First-principles data

- Zn2In2O5 in R3m, No. 160: HSE06 cell length a 3.429 Å, c 34.24 Å, density ρ 6.293 g cm⁻³, average nearest-neighbor distance 2.015 Å, shortest interatomic contact 1.959 Å
- Pd4Ga3Sn in R3, No. 146: r2SCAN cell length a 7.045 Å, c 8.799 Å, density ρ 9.926 g cm⁻³, average nearest-neighbor distance 2.584 Å, avg. distance from Sn to its 13 NNs 2.907 Å
- θ-Al2O3, rhenium-on-aluminum substitution (ReAl) (4-fold site), substituted fraction x = 1/12: HSE06 cell length a 11.42 Å, lattice parameter b 2.902 Å, c 5.898 Å, change in average atomic volume 0.670 %
- Zr3GaO in Cmcm, No. 63: r2SCAN cell length a 3.481 Å, lattice parameter b 11.18 Å, c 8.709 Å, density ρ 7.042 g cm⁻³, average nearest-neighbor distance 2.388 Å, avg. distance from Zr to its 2 NNs 2.302 Å
- InGaAl2P4 in R3m: r2SCAN cell length a 3.937 Å, c 38.71 Å
- CaMnFeSi2 in I-4m2, Pt substituting for Fe, 1 in 5: r2SCAN cell length a 3.899 Å, c 10.52 Å, ⟨d⟩ from the doped site to its 4 NNs 2.432 Å, change in average atomic volume 1.278 %
- chalcopyrite MgSiAs2, vanadium-on-magnesium substitution, substituted fraction x = 1/10: r2SCAN cell length a 5.910 Å, c 10.67 Å, ⟨d⟩ from the doped site to its 4 NNs 2.536 Å, change in average atomic volume -0.391 %
- BaIrCu in C2/m, No. 12, lanthanum-on-barium substitution (LaBa), substituted fraction x = 1/12: r2SCAN cell length a 11.68 Å, lattice parameter b 4.439 Å, c 6.102 Å, ⟨d⟩ from the doped site to its 11 NNs 3.317 Å, change in average atomic volume -1.199 %
- WGa4 in Im-3m, No. 229: r2SCAN cell length a 5.844 Å
- Mg2CdZnS4 in I-42m, No. 121, silver-on-cadmium substitution (AgCd), substituted fraction x = 1/5: HSE06 cell length a 5.719 Å, c 11.01 Å, ⟨d⟩ from the doped site to its 4 NNs 2.508 Å, change in average atomic volume -0.469 %
- CdZn2S3 in R3m, No. 160, gallium-on-zinc substitution (GaZn) (site 1 of 2), substituted fraction x = 1/8: r2SCAN cell length a 3.940 Å, c 29.15 Å, ⟨d⟩ from the doped site to its 4 NNs 2.444 Å, change in average atomic volume 1.714 %
- Zn6S3Se2Te in P3m1, No. 156: r2SCAN cell length a 3.961 Å, c 19.45 Å